DFT (r2SCAN) predicts that a P_B center in Fe7B3 (P63mc) (site fraction 1/12) has a density of states within about 0.4 eV of the Fermi level of 0.535 states/eV per atom, a spin polarisation near the Fermi level of -37.30 %, a net spin moment of the cell of 60.51 μB and a largest spin moment on one atom of 2.436 μB.

PET-MAD-S 1.6 (machine-learned potential) gives NbV2W9 (Immm) a bulk modulus of 213 GPa.

MVS predicts that a sheet of W2SeTe3 (Cm) (2 layers) (remark: doubtful) has an ionization energy of 4.61 eV.

DFT (LDA) predicts that a Se_O center in rutile tin dioxide (P42/mnm) (site fraction 1/16) has a theoretical widest gap near the Fermi level of 0.416 eV and a theoretical gap between filled and empty levels of 0.416 eV. Measurements on undoped SnO2 (rutile, P42/mnm) find a band gap of 3.6 eV (direct, low temperature).

HLE16 gives the (100) face of stannite CuZn2InS4 (I-42m) (film thickness 5.4 Å) a theoretical band gap of 0.00 eV.

EV93 predicts that the (010) surface of Si2GeSn (Fmm2) (14.5 Å film, hydrogen-capped) has an ionization energy of 4.07 eV.

hybrid DFT (HSE06) predicts that the (11-20) face of Nb4InC2Se (P-6m2) (film thickness 8.1 Å) has a theoretical band gap of 0.00 eV.

hybrid DFT (HSE06) predicts that a Se_i (q = 0) center in Rb2Ag2ZrSe2Te2 (C2) (36-atom cell, chemical potentials of the pure elements) has a defect formation energy of 0.39 eV.

DFT-PBEsol gives a Gd_Nb center in B-niobium(V) oxide (C2/c) (site fraction 1/8) a lattice constant a of 12.95 Å, a lattice constant b of 4.937 Å, a lattice constant c of 5.676 Å, a mean distance from the doped site to its 6 nearest neighbours of 2.246 Å and a change in volume per atom of 3.863 %.

DFT (r2SCAN) predicts that the (11-20) face of KGdS2 (R-3m) (film thickness 8.1 Å) has a largest spin moment on one atom of 7.002 μB.

HSEsol predicts that the (100) face of RbGdTe4 (P4/nbm) (film thickness 6.8 Å) has an electron affinity of 3.77 eV.

DFT (LDA) gives the (100) face of CaYIr2Ga (Imm2) (film thickness 10.1 Å) a work function of 3.12 eV.

DFT (r2SCAN) gives a neutral Se-on-S antisite (site 2 of 4) in a sheet of Hf5S8Se2 (30-atom cell, from the pure elements) a defect formation energy of 0.44 eV.

PBEsol+DMFT gives the (001) surface of Ti6CN2 (P42/mnm) (4.6 Å film) a largest lasting moment of a d shell in the paramagnet of 0.213 μB, a largest instantaneous moment of a d shell of 1.569 μB and a mass enhancement of the quasiparticles of 1.228.

hybrid DFT (HSE06) predicts that Mg4Au5Al (P4/mmm) has a theoretical band gap of 0.00 eV.

DFT-PBEsol gives Pd4Se (Fdd2) an energy of formation of -0.10 eV/atom.